Simulation summary

Al for Si in plane 2 (site 3, with 4 Si as neighbours) at a contact of amorphous Ti0.50Si0.50 on Si, wide sample 6
functional: HSE06 with spin–orbit coupling
E_seg relative to the bulk: -1.21 eV
electron SBH shift: 0.191 eV

P impurity occupying Si site 13 in the amorphous Ti0.50Si0.50 contact film on Si (sample 8, neighbouring atoms: 6 Ti and 1 Si)
functional: PET-MAD (a learned potential, unrelaxed)
E_seg relative to the bulk: -0.808 eV

silicon contacted by amorphous Ti0.33Si0.67 (sample 1) with As in place of Si at site 1 of plane 3 (4 neighboring Si atoms)
functional: r²SCAN (VASP, relaxed, k points: 4)
E_seg relative to the bulk: -0.662 eV
electron SBH shift: -0.462 eV
volume change on adding the dopant: 0.822 Å3

S-segregated Σ5(310) boundary in Cu (interstitial position 1)
functional: r²SCAN (our DFT code, on a learned potential's structure, coarse mesh)
mean segregation energy ΔE_seg per point defect: -0.721 eV

Σ9(221) grain boundary in Cu with C at interstitial sites 1 and 3, O at the loose substitutional site and S at the tight substitutional site
functional: r²SCAN (our DFT code, relaxing)
mean segregation energy ΔE_seg per point defect: -0.679 eV
GB energy: -1.39 J m-2
excess volume: 2.32 Å
specific resistance γ_R: 1.802 fΩ m²

P diffusing along the O-Si(IV)-O linkage in vitreous SiO2 (model A, around site 1, Si-O-Si bridging angles 119° and 138°)
functional: HSE06 (VASP, on relaxed structures, test path: True)
reaction energy of the hop: 0.152 eV
E_mig: 2.01 eV

Si diffusion via the O–Si⁴⁺–O path around site 21 in a-SiO2 model A (∠Si–O–Si = 125°, 130°)
functional: DFT-HSE06
formation energy with the atom's chemical potential taken in crystalline Si: 3.32 eV
reaction energy of the hop: 0.412 eV
E_mig: 0.879 eV

Se-for-Si substitution in layer 5 of a-Ti0.33(Si,Ge)0.67/Si0.5Ge0.5 interface sample 4 (site 2, NN: 3 Ge + 1 Si)
functional: r²SCAN (VASP, relaxed)
E_seg relative to the bulk: -0.279 eV
electron SBH shift: -0.484 eV
volume change on adding the dopant: 7.34 Å3

a Σ3(112) grain boundary in Cu with its roomy atom taken out, in a 2-fold cell
functional: PET-MAD (a learned potential)
mean segregation energy ΔE_seg per point defect: -0.123 eV
GB energy: 1.20 J m-2
excess volume: 0.427 Å

oxygen on a monolayer of Ru on Pt(111), after 8 L of O2 at 350 K
functional: BEEF-vdW (VASP)
adsorption energy of the last O atoms added: -2.13 eV
⟨E_ads(O)⟩: -2.58 eV

Si-site S at the junction of amorphous Ti0.50Si0.50 with Si (sample no. 26, layer 1, site no. 3, local environment: 4 Ti, 3 Si)
functional: PET-MAD (a learned potential, unrelaxed)
E_seg relative to the bulk: -1.19 eV

a Σ3(112) grain boundary in Mo with S for its roomy atom, in a 2-fold cell
functional: LDA (SIESTA, unrelaxed, basis: double-ζ polarised)
specific resistance γ_R: 0.7532 fΩ m²

silicon contacted by amorphous Y0.33Si0.67 (sample 4) with As in place of Si at site 3 of plane 3 (4 neighboring Si atoms)
functional: a tunnelling model on HSE06 with spin–orbit coupling (our DFT code)
decimal logarithm of the specific contact resistivity in ohm cm²: -9.34

chemisorbed O on 1 ML V/Ir(111)
functional: PET-MAD (a learned potential)
E_ad of O at 1/4 ML coverage: -6.56 eV
differential O chemisorption energy (1/4 → 1/2 ML): -6.24 eV
adsorption energy of oxygen on increasing the coverage from 1/2 to 1 ML: -5.22 eV
wavenumber of the perpendicular mode of adsorbed O at 1/4 ML: 512 cm⁻¹

silicon contacted by amorphous Mo0.33Si0.67 (sample 2) with As in place of Si at site 4 of plane 2 (4 neighboring Si atoms)
functional: HSE06 with spin–orbit coupling
E_seg relative to the bulk: -1.09 eV
electron SBH shift: -0.0757 eV

Ga for Si in plane 2 (site 1, with 4 Si as neighbours) at a contact of amorphous Ti0.33Si0.67 on Si, sample 2
functional: a tunnelling model on r²SCAN (VASP, relaxed)
decimal logarithm of the specific contact resistivity in ohm cm²: -9.15